First-principles data

(112̄0) Co₂Fe₂Mn₃ surface (R3m), 3.6 Å thick by DFT-HSE06 (remark: doubtful) → work function 3.5 eV